First-principles data

crystal & symmetry & system & method & result \\
\hline
rhombohedral NaNCO & R3m & (11-20) face, 3.5 Å slab & r2SCAN+rVV10 & ionization potential 6.89 eV \\
Al & Fm-3m & (110) surface, 5.6 Å film & PBEsol & density of states within about 0.2 eV of the Fermi level 0.440 states/eV per atom \\